Computed values

* Sb4O4SeS (Pm): r2SCAN+D3(BJ) (remark: doubtful: the cell and its end members may not have kept one structure) mixing enthalpy with respect to P21/m Sb2O2S and P21/m Sb2O2Se 0.809 meV/atom